Computed values

bare W(110), reaction [C7H5O2]* + MoCl5 → Cl* + [C7H5O2]MoCl4* at a full inhibitor layer of benzoic acid (bound by PhCOOH → C7H5O2* + ½ H2; 2.0 per nm²), 1.48 nm² cell, gas at 10 Pa by transition-state theory on optB88-vdW//r2SCAN+rVV10 (remark: not checked against measurements; from a constrained structure, not a true saddle; the product can fall back, so it assumes a further step that takes 1 s; with estimated vibrations) => log10 of the net turnover frequency in s⁻¹ at 250 °C, neglecting competing reactions 0.1, log10 of the net turnover frequency in s⁻¹ at 400 °C, neglecting competing reactions -2.4, log10 of the net turnover frequency in s⁻¹ at 550 °C, neglecting competing reactions -4.4
TiN (100), bare, reaction C8H18O3P* + H2 → OctPO3H2 + H* at a full inhibitor layer of octylphosphonic acid (bound by OctPO3H2 → PC8H18O3* + ½ H2; 5.0 per nm²), 1.78 nm² slab cell, gas phase at 10 Pa by transition-state theory on rev-vdW-DF2//r2SCAN+rVV10 (remark: r2SCAN+rVV10 missed its lab check on layers' densities and losses; the saddle may be that of another motion) => log10 of the net turnover frequency in s⁻¹ at 150 °C, neglecting competing reactions -36.9, log10 of the net turnover frequency in s⁻¹ at 250 °C, neglecting competing reactions -27.4, log10 of the net turnover frequency in s⁻¹ at 350 °C, neglecting competing reactions -21.0, log10 of the net turnover frequency in s⁻¹ at 450 °C, neglecting competing reactions -16.4
amorphous HfO2 with 6.7 × 10¹⁴ F atoms/cm², reaction MoO2Cl2 → MoO2Cl* + Cl* (with one of the surface's O pulled off it and onto the Mo in the product's settled form), 1.19 nm² slab cell, gas phase at 10 Pa by transition-state theory on HSE06-D3(BJ)//r2SCAN+rVV10 (remark: r2SCAN+rVV10 missed its lab check on sticking probabilities; includes a rearrangement of the surface; one patch of a glass that a learned potential made; the product can fall back, so it assumes a further step that takes 1 s; the slab has a lower form) => log10 of the net turnover frequency in s⁻¹ at 150 °C, neglecting competing reactions 4.0, log10 of the net turnover frequency in s⁻¹ at 250 °C, neglecting competing reactions 3.8, log10 of the net turnover frequency in s⁻¹ at 350 °C, neglecting competing reactions 2.9, log10 of the net turnover frequency in s⁻¹ at 450 °C, neglecting competing reactions 0.8
bare molybdenum(110), reaction InCp → In* + C5H5* (InCp = (cyclopentadienyl)indium) at a full inhibitor layer of (dimethylamino)trimethylsilane (bound by SiMe3(NMe2) → SiC5H14N* + ½ H2; 2.0 per nm²), 1.54 nm² slab cell, gas phase at 10 Pa by transition-state theory on r2SCAN+rVV10 (remark: not checked against measurements; a higher saddle may lie on the way; from a constrained structure, not a true saddle; the inhibitors move aside, over an unknown barrier; the top may be a constrained point on the way into the layer; with estimated vibrations) => log10 of the net turnover frequency in s⁻¹ at 150 °C, neglecting competing reactions -2.3, log10 of the net turnover frequency in s⁻¹ at 250 °C, neglecting competing reactions -1.9, log10 of the net turnover frequency in s⁻¹ at 350 °C, neglecting competing reactions -1.6
bare copper(111), reaction [CH3O3S]* + Ru(tmm)(CO)3 → [CH3O3S]Ru(tmm)(CO)2* + CO (Ru(tmm)(CO)3 = tricarbonyl(trimethylenemethane)ruthenium) at a full inhibitor layer of methanesulfonic acid (bound by MeSO3H → CH3SO3* + ½ H2; 5.4 per nm²), 1.48 nm² slab cell, gas phase at 10 Pa by transition-state theory on rev-vdW-DF2//r2SCAN+rVV10 (remark: not checked against measurements; an unconfirmed saddle; the reference layer relaxed to a lower form; with estimated vibrations) => log10 of the net turnover frequency in s⁻¹ at 150 °C, neglecting competing reactions -19.8, log10 of the net turnover frequency in s⁻¹ at 250 °C, neglecting competing reactions -16.3, log10 of the net turnover frequency in s⁻¹ at 350 °C, neglecting competing reactions -13.8
α-cristobalite SiO2(101) with 4.9 single silanols per nm², reaction O-H* + Hf(MeCp)2Me(OMe) → O-Hf(MeCp)2Me* + MeOH (Hf(MeCp)2Me(OMe) = methoxo(methyl)bis(methylcyclopentadienyl)hafnium), 1.63 nm² cell, gas at 10 Pa by transition-state theory on HSE06-D3(BJ)//r2SCAN+rVV10 (remark: r2SCAN+rVV10 missed its lab check on sticking probabilities) => log10 of the net turnover frequency in s⁻¹ at 150 °C, neglecting competing reactions 4.0, log10 of the net turnover frequency in s⁻¹ at 250 °C, neglecting competing reactions 2.9, log10 of the net turnover frequency in s⁻¹ at 350 °C, neglecting competing reactions 1.7, log10 of the net turnover frequency in s⁻¹ at 450 °C, neglecting competing reactions 0.8
Si(100)-(2×1), with one Cl on each dimer atom, reaction Cl* + Si3H8 → SiH3* + SiH2(SiH3)Cl, 1.18 nm² cell, gas at 10 Pa by transition-state theory on ωB97M-V//r2SCAN+rVV10 (remark: r2SCAN+rVV10 missed its lab check on sticking probabilities; a higher saddle may lie on the way; a lower path may exist; other bonds change too; the saddle covers only part of the step) => log10 of the net turnover frequency in s⁻¹ at 150 °C, neglecting competing reactions -16.1, log10 of the net turnover frequency in s⁻¹ at 250 °C, neglecting competing reactions -13.4, log10 of the net turnover frequency in s⁻¹ at 350 °C, neglecting competing reactions -11.5, log10 of the net turnover frequency in s⁻¹ at 450 °C, neglecting competing reactions -10.1
NH2/NH-terminated amorphous Si3N4 (4.3 NH2/nm², 4.3 NH/nm²), reaction N-H* + Ru(EtCp)2 → N-Ru(EtCp)* + EtCpH (Ru(EtCp)2 = bis(ethylcyclopentadienyl)ruthenium) at a full inhibitor layer of octylphosphonic acid (bound by OctPO3H2 + NH2* → PC8H18O3* + NH3; 4.3 per nm²), less one molecule per cell,, 1.16 nm² slab cell, gas phase at 10 Pa by transition-state theory on optB88-vdW//r2SCAN+rVV10 (remark: not checked against measurements; from a constrained structure, not a true saddle; its edge-sharing tetrahedra may be unusually reactive; one patch of a glass that a learned potential made; the final products' energy is unknown; the reference layer relaxed to a lower form; the slab has a lower form; with estimated vibrations) => log10 of the net turnover frequency in s⁻¹ at 150 °C, neglecting competing reactions -72.7, log10 of the net turnover frequency in s⁻¹ at 250 °C, neglecting competing reactions -59.1, log10 of the net turnover frequency in s⁻¹ at 350 °C, neglecting competing reactions -49.8
bare Ru(0001), reaction Ru(tmm)(CO)3 → C7H5O3Ru* + H* (by C-H scission; Ru(tmm)(CO)3 = tricarbonyl(trimethylenemethane)ruthenium) at a full inhibitor layer of FC6H4NH2 (bound by FC6H4NH2 → C6H5NF* + ½ H2; 2.5 per nm²), less one molecule per cell,, 1.57 nm² cell, gas at 10 Pa by transition-state theory on rev-vdW-DF2//r2SCAN+rVV10 (remark: not checked against measurements; from a constrained structure, not a true saddle; the rate leaves out the wait in a deeper state, so may be far too fast; the top may be a constrained point on the way into the layer; with estimated vibrations) => log10 of the net turnover frequency in s⁻¹ at 150 °C, neglecting competing reactions -4.9, log10 of the net turnover frequency in s⁻¹ at 250 °C, neglecting competing reactions -4.3, log10 of the net turnover frequency in s⁻¹ at 350 °C, neglecting competing reactions -3.8